First-principles data

Ir(acac)(CO)2_ad → Ir(CH3C(O)CC(CH3)O)(CO)2_ad + H_ad on iridium (211) bearing 7.7 preadsorbed CO per nm², 1.82 nm² cell, acac: acetylacetonate
functional: harmonic transition-state theory on optB88-vdW//rev-vdW-DF2
remark: the same calculation in rev-vdW-DF2 missed its lab check on clean surfaces' barriers; the barrier may be far too high, as the path may not begin at the reactant's lowest pose; may be too fast, as any rise to the separated fragments isn't counted
log10 of the reaction probability per collision from the gas (300 °C, if the layer doesn't block it): 0.0

the reaction Mo(PhEt)2* → Mo(PhEt)* + PhEt* on Mo(321) precovered with 5.4 CO per nm², 1.67 nm² cell, PhEt: ethylbenzene
functional: harmonic transition-state theory on r²SCAN+rVV10//rev-vdW-DF2
remark: the same calculation in rev-vdW-DF2 missed its lab check on clean surfaces' barriers; may be too fast, as any rise to the separated fragments isn't counted
log10 of the reaction probability per collision from the gas (300 °C, if the layer doesn't block it): 0.0

reaction Ru(acac)2(CO)2* → Ru(acac)2(CO)* + CO* on Ru(10-15) precovered with 1.2 acac per nm², 1.69 nm² cell, acac: acetylacetonate
functional: harmonic transition-state theory on rev-vdW-DF2
remark: this method missed its lab check on clean surfaces' barriers; any barrier to entering the layer is left out; may be too fast, as any rise to the separated fragments isn't counted
log10 of the reaction probability per collision from the gas (300 °C, if the layer doesn't block it): 0.0

decomposition of N2H4* to NH2NH* + H* over Rh(111) in the presence of coadsorbed cyclopentadienyl (Cp) at 1.9 nm⁻², in-plane cell area 1.57 nm²
functional: harmonic transition-state theory on optB88-vdW//rev-vdW-DF2
remark: the same calculation in rev-vdW-DF2 missed its lab check on clean surfaces' barriers; any barrier to entering the layer is left out
log10 of the reaction probability per collision from the gas (300 °C, if the layer doesn't block it): -0.3